Simulation summary

α′-Ag3In (space group Pm-3m), Mg substituting for In, 1 in 8 by BEEF-vdW => D(E) averaged from about 0.4 eV below to about 0.4 eV above E_F 0.331 states/eV per atom
WMoSi4C6 (space group P3m1), Al substituting for Si (site 1 of 4), 1 in 16 by BEEF-vdW => D(E) averaged from about 0.4 eV below to about 0.4 eV above E_F 0.304 states/eV per atom
tetragonal Fe2NiGa intermetallic (space group P4/mmm, tetragonal) by LDA => D(E) averaged from about 0.4 eV below to about 0.4 eV above E_F 0.818 states/eV per atom, spin polarization near the Fermi level -42.03 %, largest on-site spin moment 2.268 μ_B
orthorhombic Y3AlN (yttrium aluminum nitride) (space group Cmcm, orthorhombic), (110) surface, slab thickness = 13.6 Å by r²SCAN+SOC => D(E) averaged from about 0.4 eV below to about 0.4 eV above E_F 0.706 states/eV per atom
tetragonal LaY14Zr intermetallic (space group P4/mmm, tetragonal), neutral Y-site vacancy (site 5 of 5), 32-atom host supercell by LDA => D(E) averaged from about 0.4 eV below to about 0.4 eV above E_F 1.635 states/eV per atom
tetragonal Ti2In5 intermetallic (space group P4/mbm, tetragonal), Zr on the Ti site, Zr doping level: 12.5% by SCAN+rVV10 => D(E) averaged from about 0.4 eV below to about 0.4 eV above E_F 0.611 states/eV per atom
hexagonal Au5Ag intermetallic (space group P-6m2, hexagonal), Pt on the Ag site, 1 of 4 replaced by rev-vdW-DF2 (remark: doubtful) => D(E) averaged from about 0.4 eV below to about 0.4 eV above E_F 0.347 states/eV per atom
rhombohedral TaWMoP3 (tantalum tungsten molybdenum phosphide) (space group R3, rhombohedral) by r²SCAN => D(E) averaged from about 0.4 eV below to about 0.4 eV above E_F 0.439 states/eV per atom
hexagonal LaCo4B (lanthanum cobalt boride) (space group P6/mmm, hexagonal), Y on the La site (18-fold site), 1 of 6 replaced by GGA-PBEsol => D(E) averaged from about 0.4 eV below to about 0.4 eV above E_F 1.147 states/eV per atom, spin polarization near the Fermi level -53.77 %, cell spin magnetic moment 19.64 μ_B, largest on-site spin moment 1.577 μ_B
tetragonal La4PdNi intermetallic (space group P4/mcc, tetragonal), neutral La-site vacancy, 24-atom host supercell by r²SCAN => D(E) averaged from about 0.4 eV below to about 0.4 eV above E_F 1.076 states/eV per atom
rhombohedral Ta4Nb2VC7 (tantalum niobium vanadium carbide) (space group R3m, rhombohedral) by optB88-vdW => D(E) averaged from about 0.4 eV below to about 0.4 eV above E_F 0.381 states/eV per atom
YScNb2Ge2 (space group P4mm), neutral H interstitial, 24-atom cell by GGA-PBEsol => D(E) averaged from about 0.4 eV below to about 0.4 eV above E_F 0.697 states/eV per atom